Calculated properties

bare, unpassivated (110) GaAs, O atom (bonded to Ru, and to As and Ga of the surface) of intact adsorbed RuO4, coverage 0.74 × 10¹⁴ cm⁻²
functional: HSE06 ΔSCF on r²SCAN+rVV10 geometries
remark: its lab check passed, but had no case like this; partly dissociated, with a bond stretched by over 18%; a bond of the surface opens; less sure, as electrons probably drifted into a level that the hole pulls down
O 1s core ionization energy (relative to the vacuum level of the surface with no adsorbate, calibrated using one experimental peak): 535.81 eV

amorphous CaMgSi2O6, reaction Ca-O + HF → Ca-F + H-O of one molecule with one Ca-O bond, at one 2.26 Å bond picked as typical, with the attacked Ca bonded to 6 O, and the leaving O to 1 Si and 3 Ca at angles of 90°, 117° and 127° to the bond
functional: r²SCAN+rVV10
remark: this method missed its lab check on reaction energies; a learned potential made the glass; other bonds change too; the search is unsure in glasses with a metal; the molecule falls apart with no barrier; the attacked bond doesn't fully break; includes a lasting rearrangement of the glass
change in Gibbs free energy on reaction at 1 bar per gaseous species and 25 °C: 0.38 eV
change in Gibbs free energy on reaction at 1 bar per gaseous species and 400 °C: 0.96 eV
change in Gibbs free energy on reaction at 1 bar per gaseous species and 900 °C: 1.72 eV

beta-Ga₂O₃, In_Ga–V_O center, charge +1, spin 1/2, on the Ga site with 4 O at a mean 1.84 Å and the O site with 3 Ga at a mean 1.91 Å, about Cs symmetry, nucleus: Ga with 5 O at 1.90 to 2.03 Å, 3.31 Å from the atom with the most spin, mean of 2 alike
functional: r²SCAN on HSE06 geometries
remark: this charge is never the stable one
⁶⁹Ga quadrupole coupling constant: 23.1 MHz
integrated spin magnetization in the atom's Voronoi volume: 0.063 electrons

tetragonal SrTiO₃(001) with a TiO₂ top layer, initially bare, after 9.9 HF per nm² are adsorbed, removal of one surface atom as H2O(g), 1.21 nm² slab cell
functional: rev-vdW-DF2//r²SCAN+rVV10
remark: not checked against measurements; a rebuilt layer, which a real surface needn't reach; an upper bound
minimum removal energy over the sites sampled, any ligands coming from the surface: 0.49 eV

t-phase Hf₀.₅Zr₀.₅O₂ (space group P42/nmc), 0% biaxial strain relative to the polar phase's (011) plane, lowest-energy orientation for this phase, one Hf₁₆Zr₁₆O₆₄ SQS cell
functional: HSE06 on r²SCAN+rVV10 geometries
remark: the same calculation in r2SCAN+rVV10 missed its lab check
film energy relative to the polar orthorhombic phase (Pca2_1) film: 57.9 meV per formula unit

interstitial H in amorphous InGaZnO4 (cooled at 270 K/ps), 168-atom sample no. 1
functional: HSE06 + transition-state theory with r²SCAN prefactors
remark: a learned potential made the glass; the activation energy is too high, to judge by measurements
lg(D_0 / cm² s⁻¹), charge state +1, Arrhenius fit over 100–400 °C: -0.9

amorphous In-Zn mixed oxide with a molar In-to-Zn ratio of 1:2, In atom (bonded to 5 O; 3.21 Å from the defect) at interstitial H (charge -1; as a hydroxyl; nearest metals Zn at 2.3 Å, Zn at 2.4 Å, In at 2.8 Å, Zn at 3.0 Å and In at 3.0 Å)
functional: r²SCAN
remark: such values missed their lab check, which had only other elements; a learned potential made the glass; it may ionize in a larger cell; metals trap two of the electrons, and in HSE06 such forms are almost never as stable as charge +1
C_Q(¹¹⁵In): 252 MHz
asymmetry parameter η of the electric field gradient tensor: 0.80

Ge-I, Au_Ge defect, at the measured lattice, charge -2, spin 1/2, about Cs symmetry, nucleus: Ge with 4 Ge at 2.45 to 2.46 Å, 6.03 Å from the atom with the most spin, mean of 2 alike
functional: HSE
remark: sensitive to the k-mesh
integrated spin magnetization in the atom's Voronoi volume: 0.037 electrons
s-orbital spin population in the atom's PAW sphere: 0.005 electrons
N_p↑ − N_p↓ in the atom's PAW sphere: 0.017 electrons
atomic d spin population ρ_d (PAW sphere): 0.002 electrons

Rh_n (n = 6) on an α-cristobalite SiO₂(101) slab carrying 4.9 surface NH₂ groups/nm², lowest total energy among the structures sampled, no cluster-surface reaction
functional: r²SCAN+rVV10
remark: this method missed its lab check; may include a change of the surface itself; rests on an intact structure that is metastable against reacting with the surface; the surface is metastable, as it has a lower form
E_3 + E_3 − E_N (adsorbed clusters, N the total number of atoms): 3.37 eV

H-terminated 4H-SiC(0001) (one H per surface Si atom), etch step (*C)3Si• + Cl2(g) → (*C)3SiCl + Cl(g) (the dangling bond taking Cl from Cl2), A_cell = 0.98 nm²
functional: HSE06-D3(BJ)//r²SCAN+rVV10 with a CCSD(T) cluster correction
remark: not checked against measurements; on the hexagonally stacked one of this polytype's two terraces; without the halogen atom's spin-orbit coupling
ΔE (separated reactants → separated products): -2.56 eV

N vacancy with added F near the SiO₂/GaN(11̄00) interface, within GaN, 0.5 Å from interface no. 1
functional: r²SCAN
remark: one site in one model; includes a wider rearrangement of the stack; not checked against measurements
F binding energy at fixed charge state q = +2 (free-atom reference, positive = bound): 4.67 eV
F binding energy at fixed charge state q = +1 (free-atom reference, positive = bound): 4.21 eV
BE w.r.t. free F atom (positive = bound, midgap E_F in GaN): 4.32 eV

polar orthorhombic (Pca21) HfO2 with Sc on 3.12% of the cation sites and P on 3.12% of the cation sites, stress-free, one quasi-random Hf30ScPO64 cell, uniform polarization reversal with the polar and spacer layers swapping roles
functional: GGA-PBEsol
remark: not checked against measurements; another path to the same state is lower
polarization reversal barrier: 82.7 meV per formula unit

Si2 V1 (space group P6₂22, no. 180), Pᵢ defect, p(P2) = 1 bar, compound formation neglected
functional: r²SCAN+rVV10 on rescaled r²SCAN geometries
remark: not checked against measurements
common logarithm of the equilibrium P-to-host atom ratio in solid solution at 100 °C: -45.4
common logarithm of the equilibrium P-to-host atom ratio in solid solution at 400 °C: -27.6
common logarithm of the equilibrium P-to-host atom ratio in solid solution at 800 °C: -19.3

amorphous In-Ga mixed oxide with a molar In-to-Ga ratio of 3:1, Ga atom (bonded to 4 O; 2.67 Å from the defect) at interstitial H (charge -1; as H on metal; nearest metals In at 1.9 Å, In at 2.0 Å, Ga at 2.7 Å, In at 3.2 Å and In at 3.2 Å)
functional: r²SCAN
remark: such values missed their lab check; a learned potential made the glass; usually not the lowest form at this charge; includes a lasting rearrangement of the glass
nuclear quadrupole coupling constant C_Q of ⁷¹Ga: 18.7 MHz
asymmetry parameter η of the electric field gradient tensor: 0.48

gas-phase addition reaction of OsO₄ with GeH₄ giving OsO₂(GeH₃O)(OH)
functional: ωB97M-V//ωB97X-D3(BJ)
remark: not checked against measurements
activation enthalpy at 298 K relative to the separated reactants on the singlet surface: 67.0 kJ/mol

wurtzite GaN, As_N–Be_Ga center, charge -1, atom: As with 1 Be at 2.12 Å and 3 Ga at 2.26 Å, part of the defect
functional: PBEsol ΔSCF on r²SCAN geometries
remark: such values missed their lab check
ΔE_B(As 3d) relative to As_Ga (q = +2): -5.47 eV

amorphous In-Ga mixed oxide with a molar In-to-Ga ratio of 1:2, Ga atom (bonded to 4 O at 1.79 to 1.89 Å), melt-quench model no. 7, without defects
functional: HSE06 on r²SCAN geometries
remark: such values missed their lab check; a learned potential made the glass
nuclear quadrupole coupling constant C_Q of ⁷¹Ga: -15.8 MHz

Si₂H₆* → SiH₃SiH₂* + H* step on iridium(111) carrying 2.5 preadsorbed N,N'-dimethylacetamidinate (Me-amd) ligands per nm², 1.61 nm² cell, Me-amd: N,N'-dimethylacetamidinate
functional: RPBE//rev-vdW-DF2
remark: it may split as it lands; the saddle is mainly another motion than the bond's breaking; further bonds break past the saddle; the reactant is unbound in this method, so this means little
intrinsic activation energy of the surface step, from the adsorbed reactant: 0.67 eV

hydrogen-covered AlN(0001̄), reaction AlCH3(g) + H* → AlH(CH3)* (insertion in a surface bond) at a surface N atom, one top atom in four left bare, the rest capped with H, 1.00 nm² cell
functional: r²SCAN+rVV10
remark: its k-points omit Γ, so the gap may be too wide
pre-reaction HOMO level of the slab relative to E_vac: -4.28 eV
E_LUMO − E_vac of the slab before reaction: -0.69 eV

bixbyite Y₂O₃, N_O–N_O center, C1-symmetric defect with net charge +3
functional: PBEsol at r²SCAN's lattice
N-N bond distance at the defect site: 1.186 Å

amorphous In-Ga mixed oxide with a molar In-to-Ga ratio of 1:1, O atom (bonded to 1 In and 2 Ga at 1.83 to 2.16 Å) (the lower in coupling of 2 such), melt-quench model no. 6, without defects
functional: r²SCAN
remark: such values missed their lab check; a learned potential made the glass
nuclear quadrupole coupling constant C_Q of ¹⁷O: 5.20 MHz
asymmetry parameter η of the electric field gradient tensor: 0.48

Al(CH₃)₂Cl* dissociation to Al(CH₃)₂* and Cl* on the Al/Sc-terminated Al₃Sc(111) surface at a preadsorbed Al coverage of 16.4 nm⁻², slab cell with a surface area of 1.16 nm²
functional: r²SCAN+rVV10//rev-vdW-DF2
remark: the same calculation in rev-vdW-DF2 missed its lab check on clean surfaces' barriers; the surface itself rearranges; an adsorbed state may be short-lived
intrinsic activation energy of the surface step, from the adsorbed reactant: 0.44 eV

Ar at a Σ17(530)[001] STGB of bcc Mo, 1 solute atom per 0.87 nm²
functional: r²SCAN
remark: not checked against measurements
ΔE_seg,FS from substitutional bulk Mo, solute in as-cleaved position, negative if bound: -7.01 eV

hydrogenated amorphous silicon, with 10% H (modelled as H12Si108), one Xe atom, at one cell's bottleneck, in a ring of 11 Si atoms, centred 2.19 Å from the nearest atom of the undisturbed glass, closest contact Xe to Si 2.90 Å
functional: r²SCAN on r²SCAN+rVV10 geometries
remark: not checked against measurements; a learned potential made the glass; bonds of the glass change; a lower path may be missing
permeation barrier (highest point on the lowest-barrier path through the glass, relative to the free gas): 6.58 eV
overall diffusion barrier along the optimal minimum-energy path (MEP) through the glass, referenced to the lowest-energy site: 6.21 eV